First-principles data

GGA-PBEsol gives In7AlN8 (P3m1) a lowest q = 0 optical phonon frequency ν$_{opt}$ (minus sign if imaginary) of 38.02 cm-1.